DFT results

Mo2CrS2Se4 (space group P3m1), Sb substituting for Se (site 2 of 4), 1 in 16 by r2SCAN+rVV10 => a-axis lattice constant 3.287 Å, c 19.68 Å, average distance from the dopant site to its 3 nearest neighbors 2.775 Å
Sr2AuGe3 (space group Fmmm, no. 69) by DFT-r2SCAN => a-axis lattice constant 8.655 Å, cell length b 9.285 Å, c 14.95 Å
Fe2P-type Pt2Ge (space group P-62m, no. 189), Pd incorporated on the Pt sublattice (10-fold site), 5.56% Pd doping by DFT-PBEsol => a-axis lattice constant 6.740 Å, c 3.479 Å, average distance from the dopant site to its 10 nearest neighbors 2.727 Å, relative change in volume per atom -0.224 %
CuTiGe (space group I4/mmm, no. 139), Ga incorporated on the Ge sublattice, 1 out of 18 by DFT-r2SCAN => a-axis lattice constant 3.635 Å, c 13.13 Å, average distance from the dopant site to its 9 nearest neighbors 2.579 Å, relative change in volume per atom 0.069 %